Computed values

At the rev-vdW-DF2 level, the band of the Si-O stretch of O bonded to Hf and Si (mixed with the Hf-O stretch of O bonded to Hf and Si; one mode per cell) at the reacting site after the step O-H* + HfCl4 → O-HfCl3* + HCl on OH/H-terminated Si(100)-(2×1) (one of each per dimer, all OH on the same side of the dimer row) (1.2 nm² cell) (remark: not checked against measurements; the product may have lower forms) shows an I<sub>IR</sub> per cell (E ⊥ surface) of 230 km/mol. According to GGA-PBEsol, the band of the Si-O stretch of OH bonded to Si (mixed with the motion of the slab's own bonds; the higher in wavenumber of 2 such; one mode per cell) at the reacting site after the step O-H* + SiMe2(NMe2)2 → O-SiMe2(NMe2)* + HNMe2 on OH-terminated α-cristobalite SiO<sub>2</sub>(101) with 4.9 single Si-OH groups per nm² (1.6 nm² cell) (remark: not checked against measurements; the product may have lower forms; rough, from few k-points) has an integrated IR absorption intensity per cell, summed over both in-plane polarisations of 130 km/mol.